Formula	Case	Method	Remark	C_Q(²H) [MHz]	Quadrupole asymmetry parameter η
a-InGaZnO4 at a low density of 5.53 g/cm³	H atom (of a hydroxyl; nearest O at 0.983 and 1.97 Å; its O has Ga at 1.92 Å (which has 4 O), Ga at 1.92 Å (4 O)) at interstitial H (charge -1; as a hydroxyl; nearest metals Ga at 2.3 Å, Ga at 2.4 Å, Ga at 3.0 Å, Ga at 3.0 Å and Ga at 3.1 Å)	r2SCAN meta-GGA	such values missed their lab check, which had only other elements; a learned potential made the glass; metals trap two of the electrons, and in HSE06 such forms are almost never as stable as charge +1; includes a lasting rearrangement of the glass	0.241	0.10